CdCu2GeSTe3 (space group Cm), Cd vacancy, in the growth that favours it most by r2SCAN+rVV10 with HSE06 band edges → ΔE_f(q = 0) with the Fermi energy at the VBM 1.21 eV, ΔE_f(q = -1) with the Fermi energy at the VBM 1.24 eV, ΔE_f(q = -2) with the Fermi energy at the VBM 1.35 eV
HfO7Si2Sn (space group C2), antisite Hf on the Sn sublattice by r2SCAN with HSE06 band edges (remark: further charges may be stable) → ZPL (h⁺ capture at q = 0) 3.04 eV, reorganization energy for hole capture by the q = 0 defect 1.02 eV, average phonon energy for hole capture in charge state 0 53 meV, classical NMP hole-capture barrier (initial charge state 0) 0.99 eV, peak emission energy E_em for hole capture at charge 0 (if radiative) 2.02 eV, emission linewidth at 300 K for hole capture by the 0 charge state 0.62 eV
CuInSe4Zn2 (space group I-42m), Cu vacancy, in the growth that favours it most by r2SCAN with HSE06 band edges → defect formation energy at mid-gap 0.13 eV
Mn3Co (space group Immm), (011) surface, ending in half a plane of Mn over Mn and Co by DFT-r2SCAN → surface relaxation Δz of the outer Mn atoms (relative to the slab center, outward positive) -0.06 Å
zirconium disulfide (ZrS2) (space group R-3m) by r2SCAN+rVV10 with HSE06 band edges → E_C − E_F at the n-type dopability limit -0.94 eV
Au3Bi4Sm3 (space group I-43d), Bi vacancy by r2SCAN+rVV10 with HSE06 band edges → unpaired electron count at charge +1 0.00, unpaired electron count at charge 0 1, unpaired electron count at charge -1 0.00
CuNi3Y4 (001) (space group Pmm2), top layer Y, then Ni, Ni, Y and Y by DFT-r2SCAN → work function 2.8 eV
BiInS2Te (space group P2_1/m), Bi vacancy, in the growth that favours it most by r2SCAN+rVV10 with HSE06 band edges (remark: further charges may be stable) → defect formation energy at mid-gap 1.15 eV
HoOF (space group R-3m), (0001) surface, ending in F over Ho, from the bulk band edges by DFT-r2SCAN (remark: 4f levels left out) → ionization energy 6.9 eV
Ge7Si9 (120) (space group P1), top layer Ge4Si4, then Ge3Si5, from the bulk band edges by DFT-r2SCAN → CBM depth below vacuum 4.3 eV
LaIrSi (space group P213), (100) surface, ending in Si over La by DFT-r2SCAN → surface relaxation Δz of the outer Si atoms (relative to the slab center, outward positive) -0.17 Å
Cd2MgSSe2 (space group Cmc2_1), Cd vacancy by r2SCAN+rVV10 with HSE06 band edges → luminescence band width at 300 K for capture of an electron by the defect with charge -1 0.38 eV